First-principles data

crystal & symmetry & case & theory & result \\
\hline
SiP2O7 & P6_3/m & Br in an interstitial position (Br_i) & the study of a defect (r²SCAN, against HSE06's band edges) & E_form (mid-gap Fermi level, growth conditions favoring the defect) 3.70 eV; interstitial formation energy at mid-gap (elemental reference) 2.62 eV \\
MgCd3Te4 & Amm2 & P on Te's site & the study of a defect (r²SCAN+rVV10, against HSE06's band edges) & E_form (mid-gap Fermi level, growth conditions favoring the defect) 0.59 eV \\
NiSi64 & R-3m & Co substituting for Si (Co_Si) & the study of a defect (r²SCAN, against HSE06's band edges) & E_form (mid-gap Fermi level, growth conditions favoring the defect) 2.67 eV \\
HoSeBr & Pmmn & Li in an interstitial position (Li_i) & the study of a defect (r²SCAN+rVV10, against HSE06's band edges) & E_form (mid-gap Fermi level, growth conditions favoring the defect) -0.67 eV; interstitial formation energy at mid-gap (elemental reference) -1.87 eV \\
Mg2Si2As3P & C2 & Ag substituting for Mg (Ag_Mg) & the study of a defect (r²SCAN, against HSE06's band edges) & E_form (mid-gap Fermi level, growth conditions favoring the defect) 0.59 eV; defect formation energy E_f (most stable site, E_F at mid-gap, growth conditions favoring the defect) 0.59 eV \\
Bi2O2Te & I4/mmm & Ag in an interstitial position (Ag_i) & the study of a defect (r²SCAN, against HSE06's band edges) & E_form (mid-gap Fermi level, growth conditions favoring the defect) 1.54 eV; interstitial formation energy at mid-gap (elemental reference) 1.54 eV \\
MgHg2Cd2Te5 & I-4m2 & Na in an interstitial position (Na_i) & the study of a defect (r²SCAN+rVV10, against HSE06's band edges) & E_form (mid-gap Fermi level, growth conditions favoring the defect) 0.11 eV; interstitial formation energy at mid-gap (elemental reference) -1.44 eV \\
Pb2SbI & R-3m & interstitial Tl & the study of a defect (r²SCAN+rVV10, against HSE06's band edges) & E_form (mid-gap Fermi level, growth conditions favoring the defect) 1.73 eV; interstitial formation energy at mid-gap (elemental reference) 1.50 eV \\
Ga7AlO12 & P-1 & interstitial P & the study of a defect (r²SCAN, against HSE06's band edges) & E_form (mid-gap Fermi level, growth conditions favoring the defect) 2.05 eV; interstitial formation energy at mid-gap (elemental reference) 1.32 eV \\
Ca2MgO3 & P-3m1 & interstitial O & the study of a defect (r²SCAN, against HSE06's band edges) & E_form (mid-gap Fermi level, growth conditions favoring the defect) 2.43 eV; interstitial formation energy at mid-gap (elemental reference) 1.33 eV \\
FeGeSi30 & P1 & Zn in an interstitial position (Zn_i) & the study of a defect (r²SCAN, against HSE06's band edges) & E_form (mid-gap Fermi level, growth conditions favoring the defect) 1.07 eV; interstitial formation energy at mid-gap (elemental reference) 1.07 eV \\
Zn2TaN3 & Cmc2_1 & C in an interstitial position (C_i) & the study of a defect (r²SCAN, against HSE06's band edges) & E_form (mid-gap Fermi level, growth conditions favoring the defect) 3.70 eV; interstitial formation energy at mid-gap (elemental reference) 3.70 eV \\
In4GeSe4 & Pa-3 & Al in an interstitial position (Al_i) & the study of a defect (r²SCAN, against HSE06's band edges) & E_form (mid-gap Fermi level, growth conditions favoring the defect) 0.74 eV; interstitial formation energy at mid-gap (elemental reference) 0.08 eV \\
AgGeSiP3 & Cm & interstitial Zn & the study of a defect (r²SCAN, against HSE06's band edges) & E_form (mid-gap Fermi level, growth conditions favoring the defect) 2.53 eV; interstitial formation energy at mid-gap (elemental reference) 1.38 eV \\
alpha-PtO2 & P-3m1 & Sb substituting for Pt (Sb_Pt) & the study of a defect (r²SCAN+rVV10, against HSE06's band edges, with one trapped carrier's self-interaction removed) & E_form (mid-gap Fermi level, growth conditions favoring the defect) 0.48 eV \\
Pb3TiO5 & P2_1 & Tl substituting for Pb (Tl_Pb) & the study of a defect (r²SCAN, against HSE06's band edges, with one trapped carrier's self-interaction removed) & E_form (mid-gap Fermi level, growth conditions favoring the defect) -0.01 eV \\
Ag2CdSiTeS3 & Cm & Ni on Ag's site & the study of a defect (r²SCAN, against HSE06's band edges) & E_form (mid-gap Fermi level, growth conditions favoring the defect) 0.68 eV \\
Mg2Cd3Se5 & I-4m2 & Na substituting for Cd (Na_Cd) & the study of a defect (r²SCAN+rVV10, against HSE06's band edges, with one trapped carrier's self-interaction removed) & E_form (mid-gap Fermi level, growth conditions favoring the defect) 0.66 eV \\
YSc2N3 & P-3m1 & Mg in an interstitial position (Mg_i) & the study of a defect (r²SCAN, against HSE06's band edges) & E_form (mid-gap Fermi level, growth conditions favoring the defect) 2.95 eV; interstitial formation energy at mid-gap (elemental reference) 2.95 eV \\
CdO & Fm-3m & interstitial Na & the study of a defect (r²SCAN, against HSE06's band edges) & E_form (mid-gap Fermi level, growth conditions favoring the defect) 1.96 eV; interstitial formation energy at mid-gap (elemental reference) 1.09 eV \\
Ca2Hf3O8 & C2/m & interstitial Al & the study of a defect (r²SCAN, against HSE06's band edges, with one trapped carrier's self-interaction removed) & E_form (mid-gap Fermi level, growth conditions favoring the defect) -1.54 eV; interstitial formation energy at mid-gap (elemental reference) -1.93 eV \\
BaSr3O4 & Pm-3m & N substituting for O (N_O) & the study of a defect (r²SCAN, against HSE06's band edges) & E_form (mid-gap Fermi level, growth conditions favoring the defect) 0.92 eV \\
Ag6GeO4(SO4) & I41/amd & Bi on Ge's site & the study of a defect (r²SCAN, against HSE06's band edges) & E_form (mid-gap Fermi level, growth conditions favoring the defect) 2.44 eV; defect formation energy E_f (most stable site, E_F at mid-gap, growth conditions favoring the defect) 2.44 eV \\
InGa2AlO6 & C2/c & interstitial O & the study of a defect (r²SCAN, against HSE06's band edges) & E_form (mid-gap Fermi level, growth conditions favoring the defect) 3.30 eV; interstitial formation energy at mid-gap (elemental reference) 2.20 eV \\